First-principles data

r2SCAN predicts that rhombohedral CuSnGe2O6 (#146) has a density of states within about 0.2 eV of the Fermi level of 0.263 states/eV per atom.
PBEsol gives tetragonal BaCdGa3 (#119) a density of states within about 0.2 eV of the Fermi level of 0.338 states/eV per atom, a shear modulus (Hill average) of 30.73 GPa, a Young's modulus (Hill average) of 76.86 GPa, an elastic constant C11 of 81.09 GPa, an elastic constant C12 of 27.37 GPa and an elastic constant C13 of 40.93 GPa.
r2SCAN predicts that HfZr3CN2 (Imm2) has a density of states within about 0.2 eV of the Fermi level of 0.584 states/eV per atom.
LDA gives tetragonal La2PdZnAs2O2 (#115) (uniaxially strained by +1.6% along [100], zero transverse strain) a density of states within about 0.2 eV of the Fermi level of 0.459 states/eV per atom.